- regular silicon-silicon bond with extra nitrogen close to the interface between SiO2 and Si(001) (model 3), depth in Si = 1.6 Å, relative to interface 1: r²SCAN (remark: one site in one model; a metastable level in HSE06; its rebonding leaves an atom further out short of a bond; the same calculation in HSE06 missed its lab check) 0/-1 CTL with respect to the VBM of Si 0.51 eV
- interstitial Si near the interface of HfO2/SiO2 on Si(001), 1.3 Å into the amorphous HfO2 from interface 2, the first interface of SiO2 with HfO2, bonded to 1 Hf + 3 O at charge +2, bonded to 3 O + 1 Si at charge 0: HSE (remark: one site in one model; includes a wider rearrangement of the stack; its depth differs with its charge; this method missed its lab check) +2/+1 CTL with respect to the VBM of Si 1.00 eV, trap level depth E_c − E_t for the +2/+1 transition, relative to E_c of silicon 0.13 eV, defect level (+2/+1) above E_V of a-SiO2 4.50 eV, depth of the (+2/+1) defect level below the conduction band edge of amorphous SiO2 2.97 eV, defect level (+2/+1) above E_V of a-HfO2 4.19 eV, depth of the (+2/+1) defect level below the conduction band edge of amorphous HfO2 1.36 eV
- a Si vacancy near the interface of Si3N4 on Si(111), 3.7 Å into the Si from interface 1, at a site bonded to 4 Si: HSE (remark: one site in one model; a metastable level; the defect moves or rebonds away from this site; this method missed its lab check) +2/+1 CTL with respect to the VBM of Si 0.17 eV, trap level depth E_c − E_t for the +2/+1 transition, relative to E_c of silicon 0.96 eV, defect level (+2/+1) above E_V of a-Si3N4 1.64 eV, depth of the (+2/+1) defect level below the conduction band edge of amorphous Si3N4 2.81 eV
- interstitial K near the interface of Si4O5N2 on Si(001), 0.3 Å into the Si from interface 2, bonded to 1 H + 2 N + 6 O at charge +1, bonded to 1 H + 2 N + 2 O + 2 Si at charge -1: r²SCAN (remark: one site in one model; one charge is only metastable; includes a wider rearrangement of the stack; its depth differs with its charge; the same calculation in HSE06 missed its lab check) +1/0 CTL with respect to the VBM of Si 2.85 eV, +1/-1 CTL with respect to the VBM of Si 1.85 eV